Formula & Space group & System & Method & Remark & Result \\
\hline
Sc3YO6 & R-3, No. 148 & - & HSE06 & - & heat of formation -3.68 eV/atom \\
Ba2PBr & R-3m & - & LDA & doubtful & directionally averaged hole effective mass (harmonic mean) 1.395 mₑ \\
Co2IrZr3 & P-3m1, No. 164 & - & r2SCAN & not the ground state; doubtful & net spin moment 0.46 μ_B/atom \\
lead aluminate & P21/m, No. 11 & - & EV93 & - & directionally averaged hole effective mass (harmonic mean) 0.919 mₑ \\
CoFe6 & R-3m, No. 166 & - & PBEsol & - & bulk modulus K 209 GPa \\
BaCdCu2P2 & P-3m1 & - & OFR2 & - & DOS within ~0.2 eV of EF 0.132 states/eV per atom \\
SnH3BrClF & Pnma, No. 62 & - & rVV10 & - & electron effective mass 1.80 mₑ \\
AgRh7 & Fm-3m, No. 225 & - & LDA & - & DOS within ~0.2 eV of EF 1.537 states/eV per atom; isotropic shear modulus μ (Hill approximation) 138.4 GPa; Young's modulus (Voigt–Reuss–Hill average) 358.2 GPa; elastic stiffness coefficient c11 414.0 GPa; elastic stiffness coefficient c12 228.8 GPa; elastic stiffness coefficient c44 181.1 GPa \\
OsLiF6 & R-3, No. 148 & - & SevenNet-0 (machine-learned potential) & - & atomic volume 14.2 A^3/atom \\
Ta4V5 & P-3m1 & - & HSE06 & doubtful: it relaxed to a cell whose proportions differ from the given one's by over 8% & elastic stiffness coefficient c33 301.3 GPa; elastic stiffness coefficient c44 32.67 GPa; Voigt-Reuss-Hill Poisson ratio ν_VRH 0.396; polycrystalline P-wave velocity 4.700 km s⁻¹; vt (polycrystal) 1.951 km s⁻¹; Debye temperature ΘD from the average sound velocity 264.1 K \\
HgCdBe2Se4 & I-42m, No. 121 & - & PET-OMAD-S (machine-learned potential) & - & heat of formation -0.53 eV/atom \\
Nb4Ge2BC & P312, No. 149 & - & MACE-MPA-0 (machine-learned potential) & - & bulk modulus K 188 GPa \\
Pd5Ni7Ti2Sc2 & I-42m, No. 121 & (001) biaxial strain, ε∥ = +3%, ε⊥ = 0 & MACE-MPA-0 (machine-learned potential) & - & strain energy 25.64 meV atom⁻¹; average in-plane stress (tensile positive) 9.280 GPa \\
CdPb2I6 & P-31m, No. 162 & - & LDA & - & electron effective mass 0.46 mₑ \\
TaSn3Se8 & P3m1 & - & HSE06 & doubtful: the average over energy may be far from the value at the Fermi level itself, and can even change the other way & DOS within ~0.4 eV of EF 0.166 states/eV per atom \\
SrNiIn & Pnma & on the lattice of SrPtIn & LDA & - & DOS within ~0.4 eV of EF 0.697 states/eV per atom \\